Simulation summary

HSE06 hybrid DFT run on wurtzite zinc oxide, Cu dopant on a Zn site paired with a Na dopant on a Zn site (Cu_{Zn}–Na_{Zn}), charge 0, spin 1, about Cs symmetry, nucleus: Na with 4 O at 2.17 to 2.25 Å, part of the defect, 3.17 Å from the atom with the most spin finished: e²qQ/h for ²³Na = 1.68 MHz, asymmetry of the EFG tensor = 0.32, spin-up minus spin-down electron count in the atom's Voronoi cell = 0.001 electrons
HSE06 hybrid DFT run on cubic magnesium oxide (MgO) (space group Fm-3m), Na dopant on a Mg site paired with a vacant Mg site (Na_{Mg}–Va_{Mg}), charge +1, spin 2, about C2v symmetry, nucleus: Na with 6 O at 2.21 to 2.25 Å, part of the defect, 2.25 Å from the atom with the most spin finished: e²qQ/h for ²³Na = -2.18 MHz, asymmetry of the EFG tensor = 0.31, spin-up minus spin-down electron count in the atom's Voronoi cell = -0.002 electrons, s contribution to the site's PAW-sphere spin magnetisation = -0.001 electrons, p-orbital spin population in the atom's PAW sphere = -0.001 electrons